{"compound": "tetragonal KEuAu5Si3", "space_group": "P4mm", "method": "DFT-r2SCAN", "magnetic moment [Bohr magnetons per atom]": 0.00}
{"compound": "monoclinic SbI3Cl6", "space_group": "C2", "method": "r2SCAN+D4", "formation energy [eV/atom]": -0.58}
{"compound": "cubic barium lutetium tantalate", "space_group": "Fm-3m", "method": "DFT-r2SCAN", "volume per atom [A^3/atom]": 14.8}
{"compound": "betaI-lithium cobalt silicate", "method": "r2SCAN+U", "maximum local moment m_max [μB]": 2.50, "μ_0M_s [T]": 0.00, "magnetic energy difference ΔE = E_other − E_FM (lowest-energy other order) [meV per magnetic atom]": -5}
{"compound": "orthorhombic Ho5Tl3", "space_group": "Pnma", "method": "DFT-r2SCAN", "remark": "4f moments left out", "magnetic moment [Bohr magnetons per atom]": 0.06}
{"compound": "La2Rh5B4", "space_group": "Fmmm", "method": "DFT-r2SCAN", "formation energy [eV/atom]": -0.76}
{"compound": "monoclinic NaScBr4", "space_group": "C2/c", "method": "DFT-r2SCAN", "formation energy [eV/atom]": -1.85}
{"compound": "TbAs", "space_group": "Fm-3m", "method": "r2SCAN+rVV10", "formation energy [eV/atom]": -1.84, "expt.": "formation enthalpy -75 kcal/mol (NaCl structure)"}
{"compound": "monoclinic Cs5GdO4", "space_group": "Cm", "method": "DFT-PBE", "maximum local moment m_max [μB]": 6.73, "μ_0M_s [T]": 0.27, "magnetic energy difference ΔE = E_other − E_FM (lowest-energy other order) [meV per magnetic atom]": 0.0}
{"compound": "hexagonal LaPd2Pt3", "space_group": "P6/mmm", "method": "DFT-r2SCAN", "magnetic moment [Bohr magnetons per atom]": 0.00}
{"compound": "SrZrTeSe2", "space_group": "Pnma", "method": "r2SCAN+D3", "volume per atom [A^3/atom]": 27.8}
{"compound": "tetragonal CaFeO2", "space_group": "I41/amd", "system": "element: Fe", "method": "PBEsol+U+V", "average U value from linear response theory [eV]": 6.75, "linear-response inter-site V averaged over the ligands [eV]": 0.68, "d character of the VBM (PBEsol+U+V) [%]": 17}
{"compound": "orthorhombic Ba3CeTe7", "space_group": "Imm2", "method": "r2SCAN+rVV10", "volume per atom [A^3/atom]": 37.8}
{"compound": "tetragonal Ba2CaMgSn2", "space_group": "P-4m2", "method": "DFT-HSE06", "calculated energy band gap [eV]": 0.16}
{"compound": "cubic LiZrIrPb", "space_group": "F-43m", "method": "DFT-r2SCAN", "mass density [g/cc]": 11.79, "E_hull (compound itself excluded from the hull) [meV per atom]": 42, "cohesive energy [eV/atom]": 4.91}
{"compound": "rhombohedral Ba2BiI", "space_group": "R-3m", "method": "a learned potential, Reuss's bound at 300 K, on a structure that the potential relaxed and DFT didn't", "Reuss bulk modulus at room temperature from a machine-learning interatomic potential [GPa]": 20.1}
{"compound": "rhombohedral Y2Cu2CdTe5", "space_group": "R3m", "method": "DFT-HSE06", "calculated minimum vertical gap between the valence and conduction bands [eV]": 1.80}
{"compound": "Na2Cr2SiO6", "space_group": "C2", "method": "DFT-PBE", "magnetic moment [Bohr magnetons per atom]": 0.00}
{"compound": "triclinic SbNH3Cl5", "space_group": "P1", "method": "optB86b-vdW", "formation energy [eV/atom]": -0.66}
{"compound": "cubic Li4Co3H12", "space_group": "Im-3m", "method": "DFT-HSE06", "calculated energy band gap [eV]": 0.00}
{"compound": "tetragonal Rb2Ni5Se5", "space_group": "I4/m", "method": "DFT-r2SCAN", "volume per atom [A^3/atom]": 22.1}
{"compound": "tetragonal Li2MnCl5", "space_group": "I4/m", "method": "r2SCAN+U+rVV10", "mass density [g/cc]": 2.51}
{"compound": "IrSeI", "space_group": "Pnma", "method": "rev-vdW-DF2", "volume per atom [A^3/atom]": 23.7}
{"compound": "hexagonal Cs3SeS2", "space_group": "P-62m", "method": "DFT-r2SCAN", "mass density [g/cc]": 3.58, "E_hull (compound itself excluded from the hull) [meV per atom]": 11, "cohesive energy [eV/atom]": 2.87}
{"compound": "cubic lithium perrhenate", "space_group": "F-43m", "method": "DFT-HSE06", "calculated minimum vertical gap between the valence and conduction bands [eV]": 6.14}
{"compound": "tetragonal titanium(III) oxyfluoride", "space_group": "P4/mmm", "method": "DFT-r2SCAN", "volume per atom [A^3/atom]": 10.7}
{"compound": "monoclinic lithium carbonate", "space_group": "Cm", "method": "DFT-r2SCAN", "formation energy [eV/atom]": -2.00, "expt.": "Li2CO3 (monoclinic, C2/c): formation enthalpy -1215 kJ/mol (298 K)"}
{"compound": "tetragonal KCu2F6", "space_group": "I41/amd", "method": "DFT-r2SCAN", "volume per atom [A^3/atom]": 14.2}
{"compound": "hexagonal Mn2Ni2GaGe", "space_group": "P-6m2", "method": "DFT-r2SCAN", "remark": "the magnetic order is undecided", "maximum local moment m_max [μB]": 3.77, "μ_0M_s [T]": 1.19, "absolute value of the spin polarization at E_F [%]": 21, "magnetic energy difference ΔE = E_other − E_FM (lowest-energy other order) [meV per magnetic atom]": 4}
{"compound": "monoclinic disulfur dinitride", "space_group": "P21/c", "method": "rev-vdW-DF2", "calculated energy band gap [eV]": 2.59}
{"compound": "monoclinic Zr4I5Br3", "space_group": "Pm", "method": "HSEsol", "formation energy [eV/atom]": -1.22}
{"compound": "orthorhombic TlTcO4", "space_group": "Pnma", "method": "DFT-r2SCAN", "calculated minimum vertical gap between the valence and conduction bands [eV]": 2.99}